{"formula": "pristine Rh(111)", "case": "C atom (in C2H6Al; bonded to 3 H and Al, and to Rh of the surface) of the adsorbed product of the step AlMe3 → AlMe2* + Me*, adsorbed at a surface density of 1.01 × 10¹⁴ per cm²", "xc": "PBEsol ΔSCF on r2SCAN+rVV10 geometries", "remark": "not checked against measurements; the product may have lower forms", "C 1s CLS (reference: C bonded to 3 H and Al in TMAl gas, WF of the adsorbate-free surface added) [eV]": -0.62}
{"formula": "monoclinic zirconium dioxide", "sg": "P21/c, monoclinic", "case": "Y_Zr–Y_Zr, most stable geometry for each charge state", "xc": "r²SCAN", "remark": "not checked against measurements", "minimum principal component of the elastic dipole tensor for q = 0 (positive = expansive) [eV]": 6.6, "P2 (q = 0), elastic dipole tensor eigenvalue with P1 ≤ P2 ≤ P3 (positive for expansion) [eV]": 17.7, "largest principal value of the elastic dipole tensor in charge state 0 (positive for lattice expansion) [eV]": 23.6}
{"formula": "β-Si3N4", "sg": "P63/m", "case": "Mg on Si's site next to P on Si's site, charge +1, spin 1, about C1 symmetry, nucleus: Si with 4 N at 1.72 to 1.74 Å, 1.74 Å from the atom with the most spin", "xc": "DD-PBE0 on HSE06 geometries", "remark": "the isotropic part lacks core polarization", "²⁹Si isotropic hyperfine coupling constant [MHz]": 15.1, "anisotropic HF interaction constant b for ²⁹Si (defined by A∥ = a + 2b) [MHz]": -0.18}
{"formula": "amorphous indium gallium zinc oxide with an atomic ratio of In:Ga:Zn = 10:1:1", "case": "In atom (bonded to 5 O; 3.66 Å from the defect) at interstitial H (charge +1; as a hydroxyl; nearest metals In at 2.6 Å, Ga at 2.7 Å, In at 2.7 Å, In at 3.3 Å and In at 3.4 Å)", "xc": "r²SCAN", "remark": "not checked against measurements; a learned potential made the glass; includes a lasting rearrangement of the glass; without the cell's charged background, about 0.2 eV higher per unit of positive charge; with the core hole its sign may differ", "initial-state In 1s core-level binding energy shift relative to the In average in the defect-free film [eV]": 0.03, "initial-state In 1s core-level shift (CLS) from the same atom's binding energy in the pristine structure [eV]": -0.02}
{"formula": "bare, unpassivated (111) Cu2O", "case": "C atom (bonded to 3 H and C; one of 2 alike) of intact adsorbed acetylacetone (enol), adsorbed at a surface density of 0.81 × 10¹⁴ per cm²", "xc": "HSE06 ΔSCF on r2SCAN+rVV10 geometries", "remark": "its lab check passed, but had no case like this; another termination may be more stable; the surface is metastable, as it has a lower form; includes a rearrangement of the slab", "binding energy Eb of the carbon 1s level with respect to the vacuum level of the surface without adsorbates (calibrated to one measured line) [eV]": 290.66}
{"formula": "Si(100)-(2×1), with one H on each dimer atom", "case": "band of the O-C stretch of CH3 bonded to O (mixed with the symmetric Hf-O stretch of O bonded to C and Hf; the higher in wavenumber of 2 such; one mode per cell) at the reacting site after the step Si-H* + Hf(OMe)4 → Si-Hf(OMe)3* + MeOH, 1.2 nm² cell", "xc": "r2SCAN+rVV10", "remark": "the product may have lower forms", "mean bond length ⟨r⟩ of the stretching bonds [Å]": 1.399, "interatomic force constant along the bond axis, from the Cartesian Hessian [eV/Å²]": 22.7, "portion of the band attributable to the stated motion [%]": 77}
{"formula": "amorphous indium gallium zinc oxide with an atomic ratio of In:Ga:Zn = 3:2:1", "case": "O atom (bonded to 2 In and 1 Ga; 2.84 Å from the defect) at an O vacancy holding two H (charge 0; as two H on metals; the missing O was bonded to 2 In and 1 Ga; nearest metals Ga at 2.0 Å, In at 2.0 Å, In at 2.2 Å, Ga at 3.2 Å and Ga at 3.4 Å)", "xc": "r²SCAN", "remark": "such values missed their lab check; a learned potential made the glass", "¹⁷O quadrupole coupling C_Q (eQV_zz/h) [MHz]": 4.69, "quadrupole asymmetry parameter η": 0.12}
{"formula": "(001)-oriented polar orthorhombic Hf0.5Zr0.5O2 (space group Pca2_1) between short-circuited titanium-terminated TiN(111) electrodes", "case": "8 cation planes thick, ordered alloy, rock-salt TiN strained to fit the film, single domain, polarization counted from cubic fluorite, with Sn in place of all the outermost cations at its top interface, polarized away from the top interface", "xc": "LDA on r2SCAN+rVV10 geometries", "remark": "not checked against measurements; an interface reacted; the film became distorted at an interface", "through-thickness electric field in the film (positive along P, negative against it) [MV/cm]": -10.6}
{"formula": "amorphous indium gallium zinc oxide with an atomic ratio of In:Ga:Zn = 2:3:1", "case": "O atom (neighbours Ga at 1.94 Å (which has 4 O), Ga at 2.00 Å (4 O), In at 2.16 Å (6 O), In at 2.52 Å (6 O); 1.98 Å from the defect) at an O vacancy (charge 0; the missing O was bonded to 1 In and 2 Ga; nearest metals In at 1.6 Å, Ga at 1.8 Å, Ga at 2.1 Å, In at 2.9 Å and In at 3.6 Å), broadening of 1 eV, energy axis shifted so the ZnO peak matches experiment", "xc": "r2SCAN with a full core hole", "remark": "such values missed their lab check; a learned potential made the glass", "O K-edge absorption onset at a cross section of 0.25 Mb [eV]": 531.92, "spectral centroid Ec of the oxygen K-edge absorption in the range 528 to 548 eV [eV]": 538.48, "X-ray absorption peak energy Ep (O K edge, 1st of 4 peaks) [eV]": 533.6, "E_peak (O K-edge XAS, 2nd of 4 peaks) [eV]": 537.1, "O K-edge absorption peak energy (3rd of 4 peaks) [eV]": 543.2, "location of the 4th of 4 maxima in the O K-edge absorption cross-section [eV]": 546.9}
{"formula": "the aqueous cleavage of the Ge-Si bond of GeH2-Si on an edge of a ten-atom cage cut from silicon and capped with H, as on a (100) face, with Si elsewhere (a cluster model of SiGe) by water", "case": "3 further explicit waters, in pure water, direct path with no adduct", "xc": "ωB97M-V/SMD//B3LYP-D4", "remark": "this method missed its lab check", "electronic energy of the reactant complex relative to the isolated reactants [kJ mol⁻¹]": -24.0, "electronic energy of the post-cleavage intermediate (new group on the central atom) minus the sum of the electronic energies of the isolated reactants [kJ mol⁻¹]": 125.1, "TS2 electronic energy (H transfer, vs. free reactants) [kJ mol⁻¹]": 131.4, "relative electronic energy of the product complex (separated reactants set to zero) [kJ mol⁻¹]": 5.1}
{"formula": "pristine monoclinic HfO2(-111)", "case": "F atom (in F4W; bonded to W; F-W 1.85 Å) of the adsorbed product of the step WF5* → WF4* + F* (earlier: WF6 dissociates at its bond to F), adsorbed at a surface density of 0.76 × 10¹⁴ per cm²", "xc": "PBEsol ΔSCF on r2SCAN+rVV10 geometries", "remark": "not checked against measurements; the product may have lower forms; less sure, as electrons probably drifted into a level that the hole pulls down", "F 1s XPS chemical shift referenced to the F atom bonded to W in the free WF6 molecule [eV]": -2.69}
{"formula": "polar orthorhombic (Pca21) ZrO2 with Sn on 6.25% of the cation sites", "case": "(111) film at 0% biaxial strain, one quasi-random Zr30Sn2O64 cell, uniform polarization reversal with the polar and spacer layers swapping roles", "xc": "r²SCAN", "remark": "not checked against measurements", "barrier height for polarization switching [meV per formula unit]": 36.8, "E_reversed − E_initial (dopants fixed in place) [meV per formula unit]": 0.0, "c-axis spontaneous polarization, half the polarization change on switching [μC/cm2]": 48.6}
{"formula": "amorphous Ga-Zn oxide (Ga:Zn = 5:1)", "case": "O atom (bonded to 2 Ga and 1 Zn; 3.14 Å from the defect) at interstitial H (charge -1; as H on metal; nearest metals Ga at 1.6 Å, Ga at 1.7 Å, Ga at 2.8 Å, Ga at 3.0 Å and Ga at 3.1 Å)", "xc": "r²SCAN", "remark": "not checked against measurements; a learned potential made the glass; usually not the lowest form at this charge; without the cell's charged background, about 0.2 eV higher per unit of positive charge; with the core hole its sign may differ", "initial-state O 1s core-level binding energy shift relative to the O average in the defect-free film [eV]": 0.55, "initial-state O 1s core-level shift (CLS) from the same atom's binding energy in the pristine structure [eV]": 0.10}
{"formula": "4H-silicon carbide", "case": "Ga_Si–Mg_Si, 4H polytype, charge 0, Cs symmetry, local vibrational mode: the highest of 3, mostly of atoms other than the defect's Mg, in a phonon gap", "xc": "r²SCAN", "remark": "its lab check passed, but had no case like this", "harmonic isotopic frequency shift on replacing ²⁴Mg with ²⁶Mg at the defect's Mg site [cm^-1]": -1.3, "Δν_harm (¹²C→¹³C, one C at 2.10 Å from defect Mg) [cm^-1]": -14.0}
{"formula": "amorphous Ga-Zn oxide (Ga:Zn = 1:5)", "case": "O atom (bonded to 4 Zn; 3.42 Å from the defect) at an O vacancy holding one H (charge -1; as H on metal; the missing O was bonded to 4 Zn; nearest metals Zn at 1.6 Å, Zn at 1.8 Å, Zn at 2.1 Å, Zn at 2.3 Å and Zn at 3.1 Å)", "xc": "r²SCAN", "remark": "such values missed their lab check; a learned potential made the glass; it may ionize in a larger cell; metals trap two of the electrons, and in HSE06 such forms are almost never as stable as charge +1", "¹⁷O quadrupole coupling C_Q (eQV_zz/h) [MHz]": 2.39, "quadrupole asymmetry parameter η": 0.45}
{"formula": "bare C54-TiSi2(001)", "case": "W atom (in Cl3W; bonded to 3 Cl, and to 2 Si and 2 Ti of the surface) of reacted WCl6 (split into Cl3W (on Si and Ti) and 3 × Cl (on Ti)), coverage 0.64 per nm²", "xc": "r2SCAN+rVV10", "remark": "the thin slab distorts; the surface is metastable, as it has a lower form; other products may be lower", "min. W-Cl bond distance [Å]": 2.32, "longest W–Cl bond [Å]": 2.40, "smallest r(W–Si) to a substrate atom [Å]": 2.35, "d_max(W–Si_surf) [Å]": 2.45, "smallest r(W–Ti) to a substrate atom [Å]": 2.96, "d_max(W–Ti_surf) [Å]": 3.05}